Simulation summary

zinc blende GaAs in F-43m, cubic, oxygen-for-arsenic substitution adjacent to a silicon-for-gallium substitution, charge +1, spin 1/2, about C1 symmetry, nucleus: As with 4 Ga at 2.44 to 2.46 Å, 2.46 Å from the atom with the most spin / PBEsol on HSE06 geometries (remark: this charge is never the stable one) / arsenic-75 quadrupolar coupling constant CQ -19.4 MHz / spin-up minus spin-down electron count in the atom's Voronoi cell 0.049 electrons